LaNdO3 [P3m1, No. 156] ((0001)-plane biaxial strain: +0.8%) was studied in SevenNet-l3i5 (machine-learned potential), where its strain energy per atom equals 1.434 meV/atom and its average in-plane stress (σ_xx + σ_yy)/2 (tensile > 0) equals 1.773 GPa.

Within GGA-PBEsol, Cd3HgS3Se [P3m1, No. 156] is found to have an enthalpy of formation of -0.52 eV/atom.

NiAs2O6 [P-31m, No. 162] ((0001)-plane biaxial strain: -1%) was studied in LDA+U, where its magnetic moment per atom equals 0.22 μ_B/atom.

Ca3Mg [Fm-3m, No. 225] was studied in rSCAN, where its DOS near E_F (about ±0.2 eV) equals 1.074 states/eV per atom and its mean carrier speed at the Fermi energy equals 3.591 10⁵ m/s.